Simulation summary

[DFT (PBEsol)] rhombohedral FePd (iron palladium) [R-3m], Ni-for-Pd substitution, with 6.25% nickel: average DOS within approximately ±0.4 eV of the Fermi level = 0.933 states/eV per atom, spin polarisation of the electronic states near the Fermi level = -61.43 %, total spin magnetic moment of the cell = 51.31 Bohr magnetons, highest spin moment of any atom = 2.851 Bohr magnetons
[DFT (LDA)] W3NbSe2Te6 [Pm]: average DOS within approximately ±0.4 eV of the Fermi level = 0.316 states/eV per atom
[rSCAN] rhombohedral ZrTaC2 [R-3m], neutral Zr-on-Ta antisite defect, cell size N_atoms = 28: average DOS within approximately ±0.4 eV of the Fermi level = 0.255 states/eV per atom
[DFT (r2SCAN)] TaNbCN [Pmm2], neutral H interstitial, 32-atom cell: average DOS within approximately ±0.4 eV of the Fermi level = 0.447 states/eV per atom
[DFT (PBEsol)] trigonal HfZrCN [P3m1], neutral missing C atom, cell size N_atoms = 36: average DOS within approximately ±0.4 eV of the Fermi level = 0.286 states/eV per atom
[DFT (PBE)] TaNbN [P4/nmm], S substituting for N, 1 in 8: average DOS within approximately ±0.4 eV of the Fermi level = 0.550 states/eV per atom
[DFT (PBEsol)] Si5C3Ge2 [Cm], Ga substituting for Si (site 5 of 5), 6.67% Ga: average DOS within approximately ±0.4 eV of the Fermi level = 0.158 states/eV per atom
[optB86b-vdW] rhombohedral Ca2Pd3Ge [R-3m]: average DOS within approximately ±0.4 eV of the Fermi level = 0.370 states/eV per atom
[optB88-vdW] Hf4Se3Te5 [P3m1], Sb substituting for Te (site 1 of 5), 1 in 15: average DOS within approximately ±0.4 eV of the Fermi level = 0.223 states/eV per atom
[DFT (PBE)] Cr6CdGe [Pm-3], neutral Ge vacancy, 32-atom cell: average DOS within approximately ±0.4 eV of the Fermi level = 0.767 states/eV per atom
[DFT (PBEsol)] Cu5As2O10 [P-1]: average DOS within approximately ±0.4 eV of the Fermi level = 0.336 states/eV per atom, spin polarisation of the electronic states near the Fermi level = -23.74 %, highest spin moment of any atom = 0.534 Bohr magnetons
[PBE+D3] Pb4C3Ge [P-4m2], B substituting for C (site 1 of 2), 16.7% B (remark: doubtful: the average over energy may be far from the value at the Fermi level itself, and can even change the other way): average DOS within approximately ±0.4 eV of the Fermi level = 0.168 states/eV per atom
[PBE+D3(BJ)] TaWMo2Se8 [Pmm2] (remark: doubtful): average DOS within approximately ±0.4 eV of the Fermi level = 0.256 states/eV per atom
[DFT (PBE)] rock-salt gallium monoarsenide [Fm-3m] (remark: doubtful): average DOS within approximately ±0.4 eV of the Fermi level = 0.517 states/eV per atom
[DFT (r2SCAN)] monoclinic Pd2NiIr5Si8 [Cm]: average DOS within approximately ±0.4 eV of the Fermi level = 0.147 states/eV per atom, mixing energy relative to PdNi3Si4 and PdIr3Si4 in the Pm structure = -24.89 meV/atom
[DFT (r2SCAN)] Nb2Cd3Sb4 [P-43m]: average DOS within approximately ±0.4 eV of the Fermi level = 0.673 states/eV per atom
[DFT (PBEsol)] Hf4CN3 [Cmmm], Zr substituting for Hf (next to 2 C and 4 N), 12.5% Zr: average DOS within approximately ±0.4 eV of the Fermi level = 0.254 states/eV per atom
[DFT (r2SCAN)] monoclinic PdNiSi [Cm], Ge-for-Si substitution (next to 4 Ni and 5 Pd), 1 out of 9: average DOS within approximately ±0.4 eV of the Fermi level = 0.259 states/eV per atom
[DFT (PBEsol)] orthorhombic FePtPd2Ni4 [Pmm2], neutral missing Fe atom, biaxially strained by -0.5% in the (010) plane (tetragonal {100}), cell of 32 atoms: average DOS within approximately ±0.4 eV of the Fermi level = 1.181 states/eV per atom, spin polarisation of the electronic states near the Fermi level = -45.08 %, total spin magnetic moment of the cell = 22.27 Bohr magnetons, highest spin moment of any atom = 2.877 Bohr magnetons
[DFT (PBE)] Zr2AlN MAX phase, Ge-for-Al substitution, with 12.5% germanium: average DOS within approximately ±0.4 eV of the Fermi level = 0.379 states/eV per atom
[DFT (PBE)] FeIn2S4 [I41/amd], Au substituting for Fe, 1 in 4: average DOS within approximately ±0.4 eV of the Fermi level = 0.317 states/eV per atom, spin polarisation of the electronic states near the Fermi level = -74.93 %, total spin magnetic moment of the cell = 13 Bohr magnetons, highest spin moment of any atom = 3.359 Bohr magnetons
[DFT (PBE)] rhombohedral Ti4C3N [R-3m]: average DOS within approximately ±0.4 eV of the Fermi level = 0.216 states/eV per atom
[PBE+D3] trigonal AuCuSnBi [P3m1], Ga-for-Sn substitution, 1 out of 9: average DOS within approximately ±0.4 eV of the Fermi level = 0.374 states/eV per atom
[WC] cubic GaNb4Se8 [F-43m], neutral Ga self-interstitial, cell size N_atoms = 26: average DOS within approximately ±0.4 eV of the Fermi level = 0.417 states/eV per atom